DFT-LDA gives SrTiO3 (perovskite, 8 f.u. cell, 4 La in place of Sr, 4 Ga in place of Ti) (one SQS supercell relaxed to zero stress, P1 symmetry, pseudocubic a ≤ b ≤ c) (remark: the same calculation in PBEsol on the r2SCAN+rVV10 structure missed its lab check) an a-axis high-frequency permittivity ε_∞ of 5.41, an optical dielectric constant along the b axis of 5.40 and an optical-frequency dielectric constant for E ∥ c of 5.49. r²SCAN+rVV10 with HSE06 band edges gives interstitial O in In3AlAs4 (P-43m) (an ordered alloy, in the growth that favours it most, with chemical potentials relative to the elements of -4.8 eV for O) (remark: a lower state may be missing; not checked against measurements) a ΔE_f(q = 0) with the Fermi energy at the VBM of 2.92 eV, a ΔE_f(q = -2) with the Fermi energy at the VBM of 5.29 eV and a formation energy (E_F = E_g/2) of 2.92 eV. HSE06 ΔSCF on r²SCAN+rVV10 geometries predicts that a C atom (bonded to 3 H and N; one of 8 alike) of intact adsorbed Ti(NMe2)4 on bare MgO(100) (coverage 0.71 per nm²) (remark: not checked against measurements) has a shift in carbon 1s binding energy from that of carbon bonded to 3 H and N in gaseous tetrakis(dimethylamino)titanium of -0.67 eV. HSE06-D3(BJ) on r²SCAN+rVV10 geometries gives the system of one He atom and a single unsupported 1H-WSe2 sheet without defects (remark: r2SCAN+rVV10 missed its lab check on the few such cases measured; the top may be in a higher spin state; partly strain, at r2SCAN+rVV10's lattice constant) a transition-state energy E_TS for crossing the membrane, relative to the free gas of 5.08 eV, a permeation barrier height E(TS) − E(physisorbed) of 5.09 eV and a maximum energy along the penetration path relative to the in-pore well of 0.37 eV. optB88-vdW//rev-vdW-DF2 predicts that the reaction Al(CH3)F* → Al(CH3)* + F* on Al/Co-terminated CoAl(110) (remark: the same calculation in rev-vdW-DF2 missed its lab check) has an activation energy from the adsorbed reactant of 0.61 eV. transition-state theory on r²SCAN-D4//PBE0-D3(BJ) with Lindemann falloff gives the gas-phase reaction Al(CH3CH(CH2)CH3)2(Me-amd) → Al(CH3CH(CH2)CH3)(Me-amd)(CH3) + CH3CHCH2 (Me-amd: N,N'-dimethylacetamidinate) (remark: the same calculation in ωB97M-V missed its lab check on main-group rates) a log₁₀ of the unimolecular rate constant k_uni (s⁻¹) at 300 °C in 100 Pa of N2 of -5.3. LAK on r²SCAN geometries predicts that a Ga atom (bonded to 4 O; 3.18 Å from the defect) at interstitial H (charge -1; as H on metal; nearest metals Ga at 1.7 Å, Zn at 1.8 Å, Ga at 2.9 Å, Zn at 2.9 Å and Ga at 3.2 Å) in amorphous InGaZnO4 (remark: such values missed their lab check; a learned potential made the glass; usually not the lowest form at this charge) has a ⁷¹Ga C_Q of -10.1 MHz. PBE0-D3(BJ) on r²SCAN+rVV10 geometries predicts that the reaction Si-H + H2O → Si-OH + H2 of one molecule with one Si-H bond in a-SiC:H with 42 at.% H (modeled as Si40C44H60) (one bond (1.48 Å) selected as representative, nearest neighbors of the attacked Si: H 1.48 Å, C 1.87 Å, C 1.89 Å, C 1.90 Å, leaving H bonded to 1 Si) (remark: the glass is a bond-switching model) has a theoretical Γ-point band gap of the cell before the molecule is introduced of 4.57 eV, a theoretical cell bandgap at the Γ point with the molecule adjacent, prior to reaction of 4.56 eV, a theoretical supercell bandgap at the Γ point in the transition state of 3.89 eV and a theoretical Γ-point band gap of the product supercell of 4.59 eV. HSE06 on r²SCAN+rVV10 geometries gives layered hexagonal (held flat) GaN with Mg on 33.3% of the cation sites and Ta on 16.7% of the cation sites (stress-free, one quasi-random Ga24Mg16Ta8N48 cell) (remark: this method missed its lab check) a theoretical electronic band gap (counting any defect levels) of 2.56 eV. LAK on r²SCAN geometries predicts that an In atom (bonded to 5 O; 3.56 Å from the defect) at an O vacancy (charge +2; the missing O was bonded to 3 In and 1 Ga; nearest metals In at 2.4 Å, In at 2.4 Å, In at 2.7 Å, Ga at 3.0 Å and Ga at 3.5 Å) in amorphous In-Ga oxide (In:Ga = 3:1) (remark: such values missed their lab check, which had only other elements; a learned potential made the glass; includes a lasting rearrangement of the glass) has a ¹¹⁵In C_Q of -313 MHz. ωB97M-V//ωB97X-D3(BJ) gives VBr3⁻(g) → VBr2⁻(g) + Br(g) (remark: not checked against measurements) an energy change on dissociation at 0 K of 4.20 eV. rev-vdW-DF2 predicts that surface-bound CH3C on silicon-terminated Mo3Si(110) has an adsorbate net charge from Bader charge analysis of -1.11 e, a work function change upon adsorption at one adsorbate per 1.35 nm² of -0.13 eV and a highest harmonic vibrational frequency of the adsorbate of 2969 1/cm.